Simulation summary

crystal  space group  system  method  result  experiment
HgSnCl6  R-3  -  HSE06  theoretical energy band gap 2.53 eV  -
YScO3  P2_1/m, no. 11  on the lattice of LaScO3  RS-DDH  theoretical energy band gap 5.80 eV  YScO3 (phase not stated): band gap = 5.8 eV (film, co-sputtered on Ge)
MnNi3Ga2  P-3m1, no. 164  -1.5% biaxial strain in the (0001) plane  PBEsol  volume 11.5 A^3/atom  -
RuCo3  R-3m, no. 166  -  r²SCAN  enthalpy of formation 0.13 eV/atom  -
TaWMo2As4  Pmm2, no. 25  on the lattice of TaWMo2P4  r²SCAN  bulk resistivity at room temperature 18.7 micro-ohm cm  -
HgInI  F-43m, no. 216  -  vdW-DF2  me* 0.46 mₑ  -
BaCdO2  P3121  -  r²SCAN  me* 0.42 mₑ  -
Ru3PtNi2  P3m1  -  AM05  enthalpy of formation 0.06 eV/atom  -